crystal  case  method  remark  result
O vacancy decorated with 2 H atoms near the (001) interface of monoclinic HfO2 on amorphous SiO2  6.2 Å into the amorphous SiO2 from interface 1  HISS  one site in one model; a metastable level in HSE06; the passivant doesn't stay bonded at the defect; includes a wider rearrangement of the stack; an unsure charge correction; its depth differs with its charge; the same calculation in HSE06 missed its lab check  thermodynamic transition level ε(+4/+2) referenced to the valence band maximum of monoclinic HfO2 4.64 eV
GaF3(01-12) carrying one additional GaF3 formula unit  reaction Ga(OCH3)2* + F* + Si(CH3)3(OCH3)(g) → Ga(OCH3)3* + SiF(CH3)3(g) at the added Ga atom (originally bonded to 6 F), 2.01 nm² cell  r2SCAN+rVV10  not checked against measurements  energy of reaction for ligand uptake -0.65 eV